{"formula": "Sc4IrCoNi2 (11-20) surface", "sg": "#166", "case": "8.9 Å thin film", "xc": "PBEsol", "density of states N(E) averaged over approximately E_F ± 0.2 eV [states/eV per atom]": 0.638}
{"formula": "Sr2RhZn (11-20) surface", "sg": "#160", "case": "6.5 Å thin film", "xc": "HSE12s", "remark": "doubtful", "density of states N(E) averaged over approximately E_F ± 0.2 eV [states/eV per atom]": 0.575}